DFT results

Compound, System, Method, Remark, Result
tmeda adsorbed on Co/Si-terminated CoSi(100) precovered with 15.4 Si per nm², "1.56 nm² cell, tmeda: tetramethylethylenediamine", RPBE//rev-vdW-DF2, the same calculation in rev-vdW-DF2 missed its lab check on clean surfaces; the surface itself rearranges; an adsorbed state may be short-lived; the layer is metastable, adsorption energy E_ads (negative = bound) 0.32 eV
H2O on a-SiO2 with 4.1 F per nm², "coverage 0.69 per nm², intact", ωB97M-V//r²SCAN+rVV10, "not checked against measurements; one small patch, and a learned potential made the glass; the surface is metastable, as it has a lower form", adsorption energy (negative if bound) -0.37 eV
Hf(MeCp)2Me(OMe) adsorbed on bare α-MoO3(010), "coverage 0.77 per nm², intact", r²SCAN+rVV10, "not checked against measurements; electrons probably enter the slab's conduction band, so it's sensitive to the cell and method; at best metastable, as a reacted form is lower in r2SCAN+rVV10", adsorption energy (negative if bound) -0.92 eV
"W(CO)6 on a (2×2)-O overlayer at fcc hollows on Ir(111), θ_O = 1/4 ML", "coverage 0.98 per nm², intact", vdW-DF2, "not checked against measurements; at best metastable, as a reacted form is lower in r2SCAN+rVV10", adsorption energy (negative if bound) -0.54 eV
cyclopentadiene on the Ni(111) surface, -, rev-vdW-DF2, this method missed its lab check, adsorption energy E_ads (negative = bound) -1.73 eV; formation energy referenced to gas-phase CH4 and H2 4.27 eV
SiH(NMe2)3 adsorbed on amorphous HfO2 with 6.7 OH per nm², "coverage 0.84 per nm², intact", ωB97M-V//r²SCAN+rVV10, "not checked against measurements; one small patch, and a learned potential made the glass", adsorption energy (negative if bound) -1.31 eV
"SiF3I(ads) on Si-terminated WSi2(112), tetragonal phase", -, optB88-vdW//rev-vdW-DF2, the same calculation in rev-vdW-DF2 missed its lab check, "adsorption energy E_ads (negative = bound) -0.46 eV; formation energy (gas-phase reference states: HF, SiH4, HI, H2) -5.06 eV"
NH3 on fluorinated anatase TiO2(101) (5.2 terminal and 5.2 bridging F per nm²), "coverage 0.86 per nm², intact", RPBE-D3//r²SCAN+rVV10, not checked against measurements, adsorption energy (negative if bound) -0.66 eV
"SiMe2Cl2 adsorbed on Si(100)-(2×1), with one OH and one H on each dimer, and every OH on the same side of the row", "coverage 0.85 per nm², intact", rev-vdW-DF2//r²SCAN+rVV10, not checked against measurements, adsorption energy (negative if bound) -0.43 eV
HF on an isolated monolayer of WS2, "coverage 0.72 per nm², intact", RPA+rSE@PBEsol//r²SCAN+rVV10, "not checked against measurements; probably bound too strongly, as single excitations are large", adsorption energy (negative if bound) -0.12 eV
CH4 adsorbed on Mo(110) with a precoverage of 7.1 CH3 nm⁻², 1.12 nm² cell, RPBE//rev-vdW-DF2, the same calculation in rev-vdW-DF2 missed its lab check on clean surfaces, adsorption energy E_ads (negative = bound) 0.29 eV; change in E_ads with respect to the pristine surface (positive = less strongly bound) 0.20 eV
C2H4 on Si-terminated Mo5Si3(110), -, r²SCAN+rVV10//rev-vdW-DF2, the same calculation in rev-vdW-DF2 missed its lab check, adsorption energy E_ads (negative = bound) -1.62 eV; formation energy referenced to gas-phase CH4 and H2 1.00 eV
SiCl3OC(CH3)(CHC(CH3)(O)) adsorbed on Si-terminated CoSi2(111), -, optB88-vdW//rev-vdW-DF2, "the same calculation in rev-vdW-DF2 missed its lab check; a lower, chelated state may have been missed", "adsorption energy E_ads (negative = bound) -1.31 eV; E_f vs. CH4(g), H2O(g), SiH4(g), HCl(g) and H2(g) 0.97 eV"
HF/Cu(111), -, rev-vdW-DF2, this method missed its lab check, adsorption energy E_ads (negative = bound) -0.15 eV
"thiophene adsorbed on TiN(111), with a full layer of NH in the places of the next N", "coverage 1.08 per nm², intact", r²SCAN+rVV10, not checked against measurements; an idealized termination, adsorption energy (negative if bound) -0.42 eV
O3 adsorbed on amorphous Al2O3 with 7.2 OH per nm², "coverage 0.90 per nm², intact", RPBE-D3//r²SCAN+rVV10, "not checked against measurements; one small patch, and a learned potential made the glass; the surface is metastable, as it has a lower form", adsorption energy (negative if bound) -0.40 eV
adsorbed SiI4 on clean NiAl(110), "coverage 1.08 per nm², intact", vdW-DF2, "the same calculation in r2SCAN+rVV10 missed its lab check; at best metastable, as a reacted form is lower in r2SCAN+rVV10", adsorption energy (negative if bound) -0.54 eV
SiCl4 on β-Si3N4(0001) with 6.0 H atoms bonded to surface Si and 6.0 NH groups per nm², "coverage 0.67 per nm², intact", RPA@PBEsol//r²SCAN+rVV10, not checked against measurements, adsorption energy (negative if bound) -0.28 eV
SiHF3 adsorbed on Si-terminated TiSi2(111) (Strukturbericht C54), -, optB88-vdW//rev-vdW-DF2, "the same calculation in rev-vdW-DF2 missed its lab check; a pose with a barely broken bond is lower; some starts fell apart, so it may be short-lived", "adsorption energy E_ads (negative = bound) -0.25 eV; energy of formation from HF(g), SiH4(g) and H2(g) -4.32 eV"
adsorbed C2H6 on a fluorinated wz-ZnO (10-10) surface carrying 11.9 F atoms per nm², "coverage 0.75 per nm², intact", rev-vdW-DF2//r²SCAN+rVV10, "not checked against measurements; the surface is metastable, as it has a lower form", adsorption energy (negative if bound) -0.21 eV
adsorbed C2H4 on clean AlN(10-10), "coverage 1.08 per nm², intact", ωB97M-V//r²SCAN+rVV10, not checked against measurements, adsorption energy (negative if bound) -1.70 eV
"(benzene)(1,3-cyclohexadiene)ruthenium adsorbed on diamond(100)-(2×1), with one H on each dimer atom", "coverage 0.99 per nm², intact", r²SCAN+rVV10, not checked against measurements, adsorption energy (negative if bound) -0.57 eV
AlCpCl2 adsorbed on Al/Rh-terminated RhAl(110), -, rev-vdW-DF2, this method missed its lab check, "adsorption energy E_ads (negative = bound) -2.69 eV; ΔE_f [Al(s), CH4(g), HCl(g), H2(g) reference] 0.96 eV"
"TaF5 adsorbed on hydroxylated monoclinic ZrO2(-111), with 4.5 bridging OH per nm²", "coverage 0.75 per nm², intact", ωB97M-V//r²SCAN+rVV10, "not checked against measurements; counts from the monomer, though the vapour can be largely dimers; a bond of the surface opens", adsorption energy (negative if bound) -3.85 eV
Ru(C2H5)Cp(CO)2 adsorbed on Ru(0001) precovered with 10.1 H per nm², 1.59 nm² cell, RPBE//rev-vdW-DF2, the same calculation in rev-vdW-DF2 missed its lab check on clean surfaces; the search may have missed a lower arrangement of the layer, adsorption energy E_ads (negative = bound) 0.03 eV; change in E_ads with respect to the pristine surface (positive = less strongly bound) 0.38 eV
CH4 on Ge(100)-(2×1) bearing an OH–H pair on every dimer in the same-side (non-alternating) arrangement along the row, "coverage 0.78 per nm², intact", HSE06-D3//r²SCAN+rVV10, not checked against measurements, adsorption energy (negative if bound) -0.15 eV
N2 adsorbed on Ni/Si-terminated NiSi(010) (axes b < a < c), -, optB88-vdW//rev-vdW-DF2, the same calculation in rev-vdW-DF2 missed its lab check, adsorption energy E_ads (negative = bound) -0.34 eV; formation energy referenced to gas-phase NH3 and H2 1.20 eV
PtCl2* on Si-terminated PtSi(011) (setting with b < a < c), -, RPBE//rev-vdW-DF2, the same calculation in rev-vdW-DF2 missed its lab check, "adsorption energy E_ads (negative = bound) -3.56 eV; E_f [reference phases: Pt(s), HCl(g), H2(g)] -1.40 eV"
adsorbed SiH2Cl2 on clean InP(110), "coverage 0.68 per nm², intact", HSE06-D3//r²SCAN+rVV10, "the same calculation in r2SCAN+rVV10 missed its lab check; at best metastable, as a reacted form is lower in r2SCAN+rVV10", adsorption energy (negative if bound) -0.97 eV
atomic F adsorbed on a free monolayer of h-BN, coverage 0.74 per nm², rev-vdW-DF2//r²SCAN+rVV10, "not checked against measurements; the gap nearly closes, so it's sensitive to the cell and method", adsorption energy (negative if bound) -1.96 eV; adsorption energy relative to ½ F2 -0.78 eV
"SiMe3(NHSiMe3) adsorbed on bare Si0.5Ge0.5(100), with buckled dimers (p(2×2))", "coverage 0.82 per nm², intact", ωB97M-V//r²SCAN+rVV10, the same calculation in r2SCAN+rVV10 missed its lab check; one random arrangement of the alloy, adsorption energy (negative if bound) -1.26 eV
Si2Cl6 on the clean bixbyite Y2O3(111) surface, "coverage 0.52 per nm², intact", HSE06-D3//r²SCAN+rVV10, "not checked against measurements; at best metastable, as a reacted form is lower in r2SCAN+rVV10", adsorption energy (negative if bound) -2.85 eV